First-principles data

Ta3NbC2N2 in P-6m2, (11-20) surface plane, 7.4 Å slab by N12 (remark: doubtful: it includes the strain energy of another functional's geometry) -> surface energy per unit area 2.94 J m⁻²